Sc<sub>3</sub>PtGa<sub>5</sub> (P-62m, No. 189)
functional: r2SCAN
a-axis lattice constant: 6.646 Å
lattice parameter c: 4.093 Å
ρ: 7.196 g cm⁻³
mean distance to the closest neighbouring atom: 2.640 Å

Cu<sub>2</sub>ZnPbSe<sub>4</sub> (I-4, No. 82)
functional: r2SCAN
remark: without LO-TO splitting
highest Γ-point phonon frequency: 200 cm^-1

NbPd2Al (P4/mmm), at 8 GPa
functional: r²SCAN+SOC
DOS within ~0.2 eV of E<sub>F</sub>: 0.545 states/eV per atom
mean Fermi speed: 5.002 10⁵ m/s

Ga<sub>2</sub>Al<sub>3</sub>P<sub>3</sub>As<sub>2</sub> (Imm2, No. 44)
functional: LDA
remark: doubtful: it includes the strain energy of another functional's geometry
ΔE<sub>f</sub>: -0.5 eV/atom

Pb<sub>2</sub>HfZrO<sub>6</sub> (R3, No. 146)
functional: LDA
remark: doubtful: it includes the strain energy of another functional's geometry
ΔE<sub>f</sub>: -2.8 eV/atom

InAl<sub>2</sub>P<sub>2</sub>Sb (Cm, No. 8)
functional: PBEsol
Hill shear modulus: 34.90 GPa
aggregate Young's modulus Y (VRH): 89.34 GPa
Poisson's ratio (Hill): 0.280
empirically predicted hardness H<sub>V</sub>: 5.269 GPa
isotropic aggregate V<sub>P</sub>: 5.371 km s⁻¹

Sb<sub>2</sub>Te<sub>2</sub>Se (P2<sub>1</sub>/m, No. 11)
functional: rev-vdW-DF2
remark: doubtful: it includes the strain energy of another functional's geometry
ΔE<sub>f</sub>: -0.1 eV/atom

RuCu<sub>2</sub>Ag (P3m1, No. 156)
functional: r2SCAN
DOS within ~0.2 eV of E<sub>F</sub>: 0.751 states/eV per atom
mean Fermi speed: 4.476 10⁵ m/s